Calculated properties

When ZnPt2Te2 in R-3m is calculated with r2SCAN+rVV10, the E_f is -0.30 eV/atom.
We ran DFT-r2SCAN on BaPb3O in P4/nmm and found that its density ρ is 9.41 g/cm3, its decomposition energy ΔE_d (compound minus competing phases) is 88 meV per atom, its cohesive energy E_c is 3.68 eV/atom and its density of states at the Fermi energy is 0.39 per eV per atom.
We ran DFT-r2SCAN on AlB2-type magnesium diboride in P6/mmm (wavelength: 633, thickness: 10) and found that its smallest principal plasma frequency ħω_p is 6.74 eV, its ratio of the second-largest to the largest principal plasma energy is 1, its 633 nm reflectivity is 69 %, its LSPR quality factor −ε′/ε″ (λ = 633 nm) is 1.34, its color coordinate L* is 78 and its a* (+ red, − green) is 6.
We ran DFT-r2SCAN on barium lithium fluoride in Pm-3m and found that its net magnetization is 0.00 μ_B/atom.
We ran r2SCAN+U on NaCuO2 in Pnnm and found that its E_f is -1.11 eV/atom.
When LiMo2N3 in P63/mcm is calculated with DFT-r2SCAN, the E_f is -0.78 eV/atom.
We ran r2SCAN+rVV10 on Cu3HfTe3I in R3m and found that its shear modulus G is 21 GPa and its Young's modulus is 52 GPa.
When In2AsP in I-42d (temperature: 300) is calculated with r2SCAN+rVV10, the κ_L along c at room temperature (r2SCAN-BTE) is 34.38 W/m·K.
We ran DFT-r2SCAN on Ge2B2O7 in C2/m and found that its V/N is 8.5 Å^3/atom.
When BeInAlS4 in I-4 is calculated with DFT-r2SCAN, the density ρ is 3.18 g/cm3, the decomposition energy ΔE_d (compound minus competing phases) is 16 meV per atom and the cohesive energy E_c is 4.15 eV/atom.
When the (01-12) surface of LiTl2CrF6 in R-3m is calculated with DFT-r2SCAN, the E_surf is 0.26 J m-2.
When Si7P8 in C2/m is calculated with DFT-HSE06, the calculated VBM–CBM gap is 1.17 eV.
We ran DFT-r2SCAN on the (11-1) surface of MnBeB3 in Cm (no spin) and found that its E_surf is 2.35 J m-2.
When Ba3Lu4O9 in R3 (temperature: 300) is calculated with Boltzmann equation in PET-MAD, on a structure that the potential relaxed and DFT didn't, the κ_C/(κ_P + κ_C) at room temperature (phonon BTE, ML potential) is 31.61 %, the fractional four-phonon scattering rate Γ_4/Γ_tot of heat-carrying phonons at room temperature from the Boltzmann transport equation (BTE) using an ML interatomic potential is 8.9 %, the κ-weighted median phonon MFP (MLIP, BTE, 300 K) is 7.0 nm, the a-axis lattice thermal conductivity at room temperature (BTE, machine-learned potential) is 1.49 W/m·K, the κ_lat along the b axis at room temperature from the phonon Boltzmann equation with a machine-learned potential is 1.49 W/m·K and the lattice thermal conductivity along the c axis at room temperature (BTE, MLIP) is 1.73 W/m·K.
When CdIn7Ga2ON9 in P1 (gap: HSE06, wavelength: 193, period: 100, width: 28, height: 150) is calculated with r2SCAN with the gap of HSE06, with independent particles, the n_film(193 nm) is 2.21 and the film k at 193 nm is 1.16.
When a (0001)-oriented NaMgScTeSe2 surface in R3m is calculated with DFT-r2SCAN, the E_surf is 0.49 J m-2.
We ran DFT-HSE06 on HgAl2SiAs4 in I-42m and found that its V/N is 23.4 Å^3/atom.
We ran DFT-r2SCAN on FeCo3 in Pm-3m and found that its net magnetization is 2.04 μ_B/atom.
When PbGeTeSe in R3m is calculated with r2SCAN with spin-orbit coupling, the r2SCAN spin splitting at the valence band maximum is 309 meV, the linear spin-splitting coefficient at the valence band maximum (r2SCAN) is 2.37 eV Å, the Rashba-like share of the spin pattern at the top of the valence band (r2SCAN meta-GGA) is 100 %, the single-axis spin fraction at the valence band edge in r²SCAN is 50 % and the overall single-axis fraction of the VBM spin texture (r2SCAN) is 50 %.
When CaBi2O4 in R-3m is calculated with HSE06+D3, the calculated VBM–CBM gap is 3.17 eV.
We ran HSEsol on MgAu2HfS4 in C2/c and found that its E_f is -1.04 eV/atom.
We ran AMSET without the carriers' screening of phonons (r2SCAN's bands fitted to HSE06's, with spin-orbit coupling) on AcCoC2 in P41 (temperature: 600, bands: hse06, carriers: electrons, doping: 19) and found that its n-type Seebeck coefficient S (10¹⁹ cm⁻³, 600 K, AMSET) is -434 uV/K, its maximum n-type power factor at 600 K (AMSET) is 30.0 μW/(cm K²), its (S²σ)_max along the best-performing axis (n-type, T = 600 K, AMSET) is 42.4 μW/(cm K²), its AMSET n-type PF_best/PF_worst at 600 K and the optimal doping for the best axis is 6.0 and its ZT at optimal n-type doping (T = 600 K, assumed κ_L) is 1.09.
We ran DFT-HSE06 on Na2CaNb4O8 in P-62m and found that its V/N is 11.6 Å^3/atom.
When TiWGe2Si2 in F222 is calculated with DFT-PBEsol, the net magnetization is 0.00 μ_B/atom.